Calculated properties

Task: estimate the r2SCAN + SOC result for holes in Zn$_2$MgN$_2$ (P-3m1) (remark: The undoped crystal's own electrons and holes change the coefficient by 10 μV/K or more up to 10¹⁸ per cm³ at 600 K and up to 10¹⁹ at 900 K, and the second set's often at heavier doping and lower temperature too. Those values, of which some even have their sign reversed, hang on the gap, and on giving electrons and holes the same relaxation time. r2SCAN usually makes a gap too narrow. HSE06 gives these bands a gap of 1.45 eV).
Answer: Seebeck coefficient at 300 K (doping 1e+18 per cm³) 587 μV/K, Seebeck coefficient at 300 K (doping 1e+19 per cm³) 390 μV/K, Seebeck coefficient at 300 K (doping 1e+20 per cm³) 201 μV/K and Seebeck coefficient at 300 K (doping 1e+21 per cm³) 58 μV/K